Calculated properties

CdSb2 (Pna21) by HSE06 -> calculated band-gap energy 1.2 eV
Cs2BaCaZnSe4 (Cm), +3% biaxial strain in (010), no Poisson relaxation by DD-r2SCANH -> calculated band-gap energy 3.4 eV